Computed values

| Compound | System | Method | Remark | A_iso(⁶⁹Ga) [MHz] | Axial hyperfine coupling constant b of ⁶⁹Ga (with A∥ = a + 2b) [MHz] |
|---|---|---|---|---|---|
| GaN | Zn(Ga)-Zn(Ga) pair, charge -1, spin 1/2, about Cs symmetry, nucleus: Ga with 4 N at 1.92 to 1.95 Å, 3.7 Å from the atom with the most spin, mean of 2 alike | DD-PBE0 on HSE06 geometries | the isotropic part lacks core polarization | -17.9 | 0.34 |